Calculated properties

F8 K2 Np1 Tl1 (I-4m2, #119) was studied in r2SCAN, where its electron density-of-states effective mass equals 8.9 m_e, its 300 K effective density of conduction-band states NC equals 6.7e+20 cm^-3, its energy of the next same-spin conduction band above the lowest conduction band equals 0.34 eV, its energy separation to the opposite-spin conduction band minimum equals 1.38 eV, its hole effective mass equals 4.3 m_e and its valence-band density-of-states effective mass equals 4.5 m_e.